{"compound": "near-interface C interstitial in nitrided SiO₂/4H-SiC on the polar faces", "system": "5.5 Å into the amorphous SiO2 from interface 1, the Si face, (0001), of 4H-SiC against nitrided SiO2, bonded to 1 O + 1 Si at charge +2, bonded to 1 O + 2 Si at charge -1", "method": "TASK", "remark": "one site in one model; includes a wider rearrangement of the stack; the same calculation in HSE06 missed its lab check", "thermodynamic charge-state transition energy (+2/0) measured from the valence band top of 4H-SiC [eV]": 0.13}